Calculated properties

- atomic I adsorbed on Si-terminated NiSi2(111) precovered with 15.6 Ni per nm², 1.15 nm² cell: rev-vdW-DF2 net adsorbate charge (Bader partitioning of the electron density) -0.23 e, work function change upon adsorption, ΔΦ -0.06 eV, largest harmonic frequency of the adsorbed species 102 cm^-1
- monoclinic hafnium oxide, Si replacing Hf paired with Nb replacing Hf, total magnetic moment 1 μB for q = 0 and 2 μB for q = -1, metastable configuration at q = -1: DFT-r2SCAN (remark: this method missed its lab check) (0/-) defect level above the top of the valence band 4.22 eV, (0/-) defect level below the bottom of the conduction band 0.36 eV
- the second intermediate in the aqueous cleavage of the Ta-O bond of TaO(OH)2-OTaO(OH)2 (a cluster model of Ta2O5) by HF2⁻, no further explicit waters, etchant at 1 mol/L, a path on which the metal first binds the new group; at this point: with the bond whole and a new group other than water on the metal: ωB97M-V/SMD//B3LYP-D4 Wiberg bond index of the Ta–O bond to the leaving group 0.65, central Ta atomic charge (IAO) 1.95 e, IAO-derived partial atomic charge on the O being displaced -0.84 e
- dissociation of adsorbed CH₃CH₂I into adsorbed C₂H₅ and I on CH₂CHCHCH₂-precovered Mo(110) (1.8 CH₂CHCHCH₂ per nm²), cell cross-section 1.12 nm^2: harmonic transition-state theory on optB88-vdW//rev-vdW-DF2 (remark: the same calculation in rev-vdW-DF2 missed its lab check on clean surfaces' barriers; the layer has a lower arrangement that the search missed; the saddle is mainly another motion than the bond's breaking; further bonds break past the saddle) log10 k_fwd (s⁻¹) at 200 °C 11.8, log10 k_fwd (s⁻¹) at 300 °C 12.0, log10 k_fwd (s⁻¹) at 400 °C 12.1, log10 k_b (s⁻¹ per site, unit coverages) at 300 °C -5.0